crystal  symmetry  theory  atomic volume [A^3/atom]
PtRbCsCl<sub>6</sub>  F-43m  r2SCAN  29.1
Al<sub>4</sub>CuRu  I422  PET-OMAD-S (machine-learned potential)  15.1